Simulation summary

Formula & Case & Theory & Remark & Thermodynamic threshold (T = 0 K) [eV] \\
\hline
gas-phase dissociative electron attachment e⁻ + SeH(OMe) → Se(OMe)⁻ + H & - & B2GP-PLYP-D3(BJ)//ωB97X-D3(BJ) & not checked against measurements & 1.08 \\
the gas-phase dissociative electron attachment e⁻ + SiHClI → SiClI + H⁻ & - & PBE0-D3(BJ)//ωB97X-D3(BJ) & not checked against measurements & 1.53 \\
electron-impact fragmentation of NiBr(NH2) gas into the positive ion NiBr⁺ and the negative ion NH2⁻ & - & B2GP-PLYP-D3(BJ)//ωB97X-D3(BJ) & not checked against measurements; a ground state's spin is unsure & 11.41 \\
WF3⁺ + H + 2e⁻ channel in electron ionization of gaseous WHF3 & - & CCSD(T)//ωB97X-D3(BJ) & not checked against measurements; a ground state's spin is unsure & 11.34 \\
gas-phase dissociative electron attachment e⁻ + ZrF(NMe2) → Zr(NMe2)⁻ + F & - & ωB97M-V//ωB97X-D3(BJ) & not checked against measurements; a ground state's spin is unsure & 6.18 \\
gas-phase dissociative electron attachment e⁻ + ZrCl3(NMe2) → ZrCl3 + NMe2⁻ & - & PBE0-D3(BJ)//ωB97X-D3(BJ) & not checked against measurements & 3.37 \\
gas-phase ion-pair formation e⁻ + HfCl3(OPh) → HfCl2(OPh)⁺ + Cl⁻ + e⁻ & - & PBE0-D3(BJ)//ωB97X-D3(BJ) & not checked against measurements & 8.81 \\
reaction FeH(CO)3(g) + e⁻ → FeH(CO)2⁻(g) + CO⁺(g) + e⁻ & - & PBE0-D3(BJ)//ωB97X-D3(BJ) & not checked against measurements; the double hybrid and the other functionals disagree & 13.90 \\
the gas-phase dissociative ionization e⁻ + InMe2(NiPr2) → InMe2 + NiPr2⁺ (rearranged) + 2 e⁻ & - & PBE0-D3(BJ)//ωB97X-D3(BJ) & not checked against measurements & 7.67 \\
gas-phase dissociative ionization e⁻ + As(SiMe3)Cl2 → AsCl2⁺ + SiMe3 + 2 e⁻ & - & ωB97M-V//ωB97X-D3(BJ) & not checked against measurements & 11.41 \\
the gas-phase dissociative electron attachment e⁻ + C2H5 → CH3CH⁻ + H & parent molecule: ethyl radical & r2SCAN-D4//ωB97X-D3(BJ) & not checked against measurements & 4.24 \\
gas-phase DEA channel AsH(CF3) + e⁻ → AsH⁻ + CF3 & - & r2SCAN-D4//ωB97X-D3(BJ) & not checked against measurements & 1.34 \\
gas-phase ion-pair formation e⁻ + Se(SiMe3)F → Se(SiMe3)⁺ + F⁻ + e⁻ & - & CCSD(T)//ωB97X-D3(BJ) & not checked against measurements & 8.44 \\
gas-phase dissociative ionization e⁻ + nBu → CH3CH2CH2CH⁺ (rearranged) + H + 2 e⁻ & parent molecule: butyl radical & CCSD(T)//ωB97X-D3(BJ) & not checked against measurements & 10.94 \\
the gas-phase ion-pair formation e⁻ + SiH3(SH) → SiH3⁺ + SH⁻ + e⁻ & - & B2GP-PLYP-D3(BJ)//ωB97X-D3(BJ) & not checked against measurements & 9.49 \\
the gas-phase ion-pair formation e⁻ + SnCl2(NH2)2 → SnCl(NH2)2⁺ + Cl⁻ + e⁻ & - & B2GP-PLYP-D3(BJ)//ωB97X-D3(BJ) & not checked against measurements & 7.50 \\
TaF2(OH)⁻ + F dissociation channel of electron attachment to an isolated TaF3(OH) molecule & - & CCSD(T)//ωB97X-D3(BJ) & not checked against measurements & 5.10 \\
F⁻ production by DEA to gas-phase TiF3(NH2) with TiF2(NH2) as the neutral fragment & - & ωB97M-V//ωB97X-D3(BJ) & not checked against measurements & 2.30 \\
the gas-phase dissociative electron attachment e⁻ + SiF2(SH) → SiF(SH)⁻ + F & - & ωB97M-V//ωB97X-D3(BJ) & not checked against measurements & 3.96 \\
gas-phase dissociative ionization e⁻ + CH2=CMeCOOMe → CH3C(CH2)CO + OCH3⁺ (rearranged) + 2 e⁻ & parent molecule: methyl methacrylate & B2GP-PLYP-D3(BJ)//ωB97X-D3(BJ) & this method's mean absolute error is over its lab check's limit & 11.29 \\
Br⁻ production by DEA to gas-phase AlBr2I with AlBrI as the neutral fragment & - & B2GP-PLYP-D3(BJ)//ωB97X-D3(BJ) & not checked against measurements & 0.87 \\
electron-impact ion-pair formation from gas-phase Ru(NH3) giving NH3⁺ + Ru⁻ & - & ωB97M-V//ωB97X-D3(BJ) & not checked against measurements; a ground state's spin is unsure; an atom's spin-orbit lowering may be too small & 9.58 \\
YH2⁺ + OH + 2e⁻ channel in electron ionization of gas-phase YH2(OH) & - & B2GP-PLYP-D3(BJ)//ωB97X-D3(BJ) & not checked against measurements & 11.83 \\
gas-phase dissociative electron attachment e⁻ + AlMe2F → AlMe2 + F⁻ & - & CCSD(T)//ωB97X-D3(BJ) & not checked against measurements & 3.62 \\
gas-phase dissociative electron attachment e⁻ + Si(NMe2)3(NEtMe) → Si(NMe2)3 + NEtMe⁻ & - & B2GP-PLYP-D3(BJ)//ωB97X-D3(BJ) & not checked against measurements & 3.63 \\
gas-phase dissociative ionization e⁻ + C2HF3 → CF2=CH⁺ + F + 2 e⁻ & parent molecule: trifluoroethylene & r2SCAN-D4//ωB97X-D3(BJ) & a ground state's spin is unsure & 15.03 \\
the gas-phase dissociative ionization e⁻ + CrO2H(OiPr) → CrO2(OiPr)⁺ (rearranged) + H + 2 e⁻ & - & B2GP-PLYP-D3(BJ)//ωB97X-D3(BJ) & not checked against measurements & 10.34 \\
gas-phase dissociative electron attachment e⁻ + SiMe2(NH2)2 → SiMe(NH2)2 + CH3⁻ & - & PBE0-D3(BJ)//ωB97X-D3(BJ) & not checked against measurements & 3.87 \\
Cu⁻ + O channel of DEA to gaseous CuO & - & ωB97M-V//ωB97X-D3(BJ) & not checked against measurements & 1.76 \\
the gas-phase ion-pair formation e⁻ + MoOBr → MoO⁺ + Br⁻ + e⁻ & - & r2SCAN-D4//ωB97X-D3(BJ) & not checked against measurements; a ground state's spin is unsure & 8.47 \\
MoOCl(OH)⁻ + O dissociation channel of electron attachment to an isolated MoO2Cl(OH) molecule & - & ωB97M-V//ωB97X-D3(BJ) & not checked against measurements; unsure, as CCSD(T) disagrees & 4.29 \\
fragmentation of an isolated As2H4 molecule into AsH2⁻ and AsH2 upon electron attachment & parent molecule: diarsane & r2SCAN-D4//ωB97X-D3(BJ) & not checked against measurements & 0.83 \\